First-principles data

Crystal & Symmetry & Case & Functional & Remark & Result \\
\hline
orthorhombic ScTaH$_{2}$ & Pmmm, no. 47 & Bi substitutional on Sc, 12.5% Bi-doped, -0.75% (001) epitaxial strain ({001} in tetragonal indexing) & DFT (PBEsol) & - & density of states within about 0.4 eV of the Fermi level 0.411 states/eV per atom \\
tetragonal zirconium silicon telluride (ZrSiTe) & P4/nmm, no. 129 & (100) surface, 3.7 Å thin film & HSE06 hybrid DFT & - & calculated band gap 0.00 eV \\
Sn4SSe7 & Pm & sheet, 2 layers & PBE+D3(BJ) & doubtful & electron affinity 5.32 eV \\
CrAs & Pnma & (100) surface, 11.2 Å film & DFT-LDA & doubtful: the cells may differ in a second way, such as a distortion that only some of them made, so their differences needn't come from the stated change & magnetic moment 1.20 μB/atom \\
GaAl3O6 & R3 & Si substituting for Ga, 1 in 4 & DFT (PBEsol) & - & lattice constant a 4.840 Å; lattice constant c 13.13 Å; mean distance from the doped site to its 6 nearest neighbours 1.847 Å; change in volume per atom 0.418 % \\
monoclinic C$_{3}$GeSi$_{6}$ & Cm, no. 8 & Al substitutional on C (site 1 of 3), 1 of 9 replaced & DFT (PBE) & doubtful: it includes the strain energy of another functional's geometry & substitution energy 0.88 eV \\
ScGe2NbO8 & I-4 & neutral Ge vacancy (site 1 of 2), 24-atom cell & DFT (PBEsol) & - & net spin moment of the cell 4 μB; largest spin moment on one atom 0.592 μB \\
monoclinic Ta$_{3}$HfNbC$_{5}$ & Cm, no. 8 & - & LAK & - & density of states within about 0.4 eV of the Fermi level 0.564 states/eV per atom \\
GeSi2N4 & Imma & neutral H interstitial, 28-atom cell & DFT (PBEsol) & - & largest shift of a host atom 0.228 Å \\
Sb$_{4}$Te$_{3}$S$_{3}$ & - & nanosheet & DFT-LDA & - & energy of mixing from Sb2Te3 and Sb2S3 as such sheets 29.64 meV/atom \\
tetragonal Cu$_{4}$TiP$_{2}$As$_{2}$ & P4/mmm, no. 123 & - & DFT (PBEsol) & - & lattice constant a 3.509 Å; lattice constant c 11.61 Å \\
tetragonal AgAu & P4/mmm, no. 123 & (101) surface, 9.4 Å thin film & r2SCAN meta-GGA & doubtful: the k-mesh, or the interpolation on it, may be too coarse & work function 4.84 eV \\
Sn$_{3}$S$_{2}$TeSe$_{3}$ & - & nanosheet & PBE+D3 & doubtful: it includes the strain energy of another functional's geometry & energy of mixing from Sn3S2Se4 and Sn3S2Te4 as such sheets 6.409 meV/atom \\
rhombohedral HfTiSi$_{2}$ & R-3m, no. 166 & - & DFT (PBEsol) & - & volume 17.1 Å³/atom \\
aluminum monoselenide (AlSe) & - & nanosheet & DFT (PBE) & - & lattice constant a 3.774 Å; mean distance to the nearest neighbour 2.473 Å; height between the outermost atoms 4.925 Å; mean distance from Al to its 4 nearest neighbours 2.501 Å \\
monoclinic Si$_{5}$C$_{4}$Ge & Cm, no. 8 & N substitutional on C (site 4 of 4), N doping level: 25% & DFT-LDA & - & density of states within about 0.4 eV of the Fermi level 0.171 states/eV per atom \\